Calculated properties

molybdenum mononitride (MoN) (P3m1, no. 156), P replacing N, sublattice concentration 1/18; GGA-PBE; mean density of states in a window of roughly ±0.4 eV centred on EF 0.545 states/eV per atom